Formula; Symmetry; Case; observed; Theory; Remark; Result
RbTlBr4; P21/c; -; -; DFT (PBEsol); -; formation energy -1.0 eV/atom
MnRu3; P4/mmm; -; -; DFT (PBE); doubtful: it includes the strain energy of another functional's geometry; formation energy 0.1 eV/atom
ordered InSe0.5S0.5; P-6m2; -; -; PET-OMat-S+D3(BJ) (machine-learned potential); -; "shear modulus (Hill average) 16.22 GPa; Young's modulus (Hill average) 41.49 GPa; elastic constant C11 70.80 GPa; elastic constant C12 27.13 GPa; elastic constant C13 13.68 GPa; elastic constant C33 43.54 GPa"
diopside (CaMgSi2O6); C2/c; +2% biaxial strain in the (001) plane, other dimensions held; -; rigid-ion Morse (force field); -; "energy relative to the unstrained cell 6.392 meV/atom; mean in-plane stress, positive in tension 4.227 GPa"
TaVO5; P2/m; external pressure of 5 GPa; -; DFT (PBEsol); -; "lattice constant a 3.742 Å; lattice constant b 3.603 Å; lattice constant c 12.41 Å; density 6.222 g/cm³; mean distance to the nearest neighbour 1.822 Å; shortest distance from V to its first shell of neighbours 1.722 Å"
Pt2NiCu9; P4/mmm; under biaxial strain of -2% in the (110) plane; -; SevenNet-0 (machine-learned potential); -; volume 12 Å³/atom
WNb3STe7; Pm; -; -; r2SCAN meta-GGA; doubtful: it includes the strain energy of another functional's geometry; formation energy -0.4 eV/atom
YScInN3; P-3m1; P-3m1 chemical order, 0% hetero-pairs; -; DFT (PBE); -; formation energy -1.1 eV/atom
CoMo; Pm-3m; -; -; optB88-vdW; doubtful; mean Fermi velocity 3.040 10⁵ m/s
RbSnBr3; Pm-3m; external pressure of 2 GPa; -; PET-OMat-S (machine-learned potential); -; "shear modulus (Hill average) 9.97 GPa; Young's modulus (Hill average) 26.69 GPa; elastic constant C11 62.67 GPa; elastic constant C12 9.90 GPa; elastic constant C44 4.48 GPa; Poisson's ratio (Hill average) 0.338"
HfSiO4; Cmmm; lattice parameters set to TiSiO4 values; unstrained HfSiO4 (amorphous): static permittivity 15; DFT (PBE); -; static dielectric constant 17
C3Si; P-4m2; -; -; HSE06 hybrid DFT; -; computed band gap 2.6 eV
ZrSiC2; R3m; external pressure of 7.5 GPa; -; DFT (PBEsol); -; "lattice constant a 3.240 Å; lattice constant c 66.55 Å; density 4.720 g/cm³; mean distance to the nearest neighbour 1.954 Å; shortest distance from Zr to its first shell of neighbours 2.073 Å; longest distance from Zr to its first shell of neighbours 2.215 Å"
ZrCl4; P2/c; -; -; PBE+D3(BJ); doubtful; electron effective mass 3.17 m_e
cubic VFeSb; -; -; -; PBE+U; -; "Poisson's ratio (Hill average) 0.325; longitudinal speed of sound in a polycrystal 5.505 km/s; transverse speed of sound in a polycrystal 2.801 km/s; elastic Debye temperature 369.5 K"
ordered Cd0.75Zn0.25S0.5Se0.5; R3m; under biaxial strain of -3% in the (11-20) plane; -; Stillinger-Weber (force field); -; volume 24 Å³/atom
SrYPt4C4; F222; -; -; DFT (PBEsol); -; volume 14 Å³/atom
ordered ZnZr0.5Ti0.5O3; R-3; R-3 chemical order, 100% hetero-pairs; -; DFT (PBE); -; "density 5.345 g/cm³; mean distance to the nearest neighbour 1.986 Å; lattice constant a 5.273 Å; lattice constant c 28.32 Å"
2H-AlP; -; -; -; MACE-MPA-0 (machine-learned potential); -; volume 21 Å³/atom
NaSr2SiI; P4mm; +2% uniaxial deformation along [001]; -; PET-OMat-S (machine-learned potential); without LO-TO splitting; highest zone-center phonon 228 cm-1
Ta4CN; P31m; -; -; SevenNet-0 (machine-learned potential); -; bulk modulus 278 GPa
ordered W0.5Mo0.5S2; -; two-dimensional (2D) nanosheet; -; DFT (PBE); -; ionization potential 5.8 eV
Cr2PbGeI2; -; two-dimensional (2D) nanosheet; -; DFT (PBE); doubtful; "density of states within about 0.2 eV of the Fermi level 0.408 states/eV per atom; spin polarisation near the Fermi level 67.74 %"
Si4CSn3; Pm; +2.4% uniaxial deformation along [100]; -; r2SCAN meta-GGA; -; volume 22 Å³/atom
MgSnP2; R3m; -; -; DFT (PBEsol); -; volume 25 Å³/atom
GeBi2Te4; R-3m; external pressure of 3 GPa; -; rev-vdW-DF2; doubtful; electron effective mass 0.12 m_e
Cs2CuBiF6; P4/mmm; -; -; r2SCAN+D3(BJ); -; computed band gap 0.4 eV
FeCo3; Pm-3m; -; -; DFT (PBEsol); -; "elastic constant C44 151.1 GPa; largest spin moment on one atom 2.512 μB; Poisson's ratio (Hill average) 0.306; longitudinal speed of sound in a polycrystal 6.249 km/s; transverse speed of sound in a polycrystal 3.301 km/s; elastic Debye temperature 500.1 K"
Ca5As3H; P6_3/mcm; (0001) biaxial strain, ε∥ = +2%, ε⊥ = 0; -; DFT (PBE); -; computed smallest direct gap 0.464 eV
Ta2NbCN2; Cm; Cm chemical order, 44% hetero-pairs; -; optB88-vdW; doubtful: it includes the strain energy of another functional's geometry; formation energy -1.0 eV/atom
KLaRu2O6; P4/mmm; +6.75% shear strain between [100] and [001]; -; SCAN; doubtful; magnetic moment 0.0 μB/atom
V2Cu2Al3Ge5; Cmcm; -; -; DFT (PBE); -; formation energy -0.1 eV/atom